Computed values

cubic zirconium mononitride in Fm-3m, no. 225, S interstitial (S_i), most stable site, S replaces N and kicks it off its lattice site, S bonded to 6 Zr, displaced N off-lattice, S from H2S releasing H2 by RPBE on rescaled r²SCAN geometries (remark: not checked against measurements; the lowest interstitial has a host atom off its site, which may take a high barrier to reach; in the undisturbed crystal it would dissolve less, bind to vacancies much more strongly and perhaps move faster; the small cell strains the interstitial, raising its energy) => solution energy (without zero-point energy) 5.40 eV, solution energy (with zero-point energy from r2SCAN) 5.34 eV
tetragonal niobium trialuminide in I4/mmm, no. 139, Cd substituting for Nb (Cd_Nb), chemical-potential range limited by precipitation of the pure elements or by vacancies forming spontaneously, without other compounds as competing phases by PBEsol on r²SCAN geometries (remark: not checked against measurements) => solution energy (Nb-rich, Cd from bulk Cd) 3.29 eV, solution energy (Al-rich, Cd from bulk Cd) 1.59 eV
orthorhombic titanium monosilicide in Pnma, no. 62, Ga substituting for Si (Ga_Si), chemical-potential range limited by precipitation of the pure elements or by vacancies forming spontaneously, without other compounds as competing phases by optB86b-vdW on r²SCAN geometries (remark: not checked against measurements) => solution energy (Ti-rich, Ga from bulk Ga) -0.97 eV, solution energy (Si-rich, Ga from bulk Ga) 0.58 eV
Pd_i in amorphous Ni50Ta50, largest interstitial voids as initial sites, relaxed, arithmetic mean over sites by r2SCAN (remark: not checked against measurements; a learned potential made the glass) => solution energy (against bulk Pd) 0.28 eV, solution energy at the easiest hop's saddle (against bulk Pd) 2.07 eV
Ir_i in amorphous HfAl2O5, charge q = +2, EF − E_VBM = Eg/2, mean of the per-cell minimum-energy sites by HSE06 on r²SCAN geometries (remark: not checked against measurements; a learned potential made the glass; the glass settled further in some cells) => solution energy (against a free Ir atom) -3.68 eV
an extra Zr atom in amorphous TiSi, relaxed from the largest voids, mean over sites by PBEsol on r²SCAN geometries (remark: not checked against measurements; a learned potential made the glass) => solution energy (against bulk Zr) -0.42 eV
cubic IrAl in Pm-3m, no. 221, I bound to the Ir vacancy, I adjacent to 8 Al and 6 Ir, including the cost of creating the Ir vacancy, relative to gas-phase I2 and pure iridium by r²SCAN+rVV10 on rescaled r²SCAN geometries (remark: not checked against measurements; the real crystal is probably full of vacancies, unlike this ideal one) => solution energy (without zero-point energy) 8.46 eV, solution energy (with zero-point energy from r2SCAN) 8.48 eV
tetragonal tungsten disilicide in I4/mmm, no. 139, N bound to the W vacancy, N coordinated by 4 Si, vacancy formation energy included, N from NH3 releasing H2, removed W referenced to elemental W by PBEsol on rescaled r²SCAN geometries (remark: not checked against measurements; vacancy energies converge slowly with the cell's size in this crystal) => solution energy (without zero-point energy) 4.80 eV, solution energy (with zero-point energy from r2SCAN) 4.40 eV
orthorhombic dinickel silicide in Pnma, no. 62, Cl bound to the Ni vacancy, most stable inequivalent Ni site, 8 Ni neighbours around Cl, a single Si moved off its own site onto an Ni site, including the vacancy formation energy, gaseous Cl2 as Cl source, Ni removed to elemental Ni by r2SCAN (remark: not checked against measurements) => solution energy (without zero-point energy) 4.90 eV, solution energy (with zero-point energy) 4.93 eV
IrO2 (iridium oxide) in P42/mnm, #136, Bi at the Ir position by r2SCAN (remark: not checked against measurements) => solution energy (against bulk Bi and bulk Ir) 0.95 eV
Ni_i in amorphous Hf2Si2O5N2, charge q = +3, EF − E_VBM = Eg/2, mean of the per-cell minimum-energy sites by DD-PBE0 on r²SCAN geometries (remark: not checked against measurements; a learned potential made the glass; charge or spin leaves the guest in some cells) => solution energy (against a free Ni atom) -0.91 eV
V2AlC in P63/mmc, Rh on Al's site by optB86b-vdW on r²SCAN geometries (remark: not checked against measurements) => solution energy (against bulk Rh and bulk Al) 0.16 eV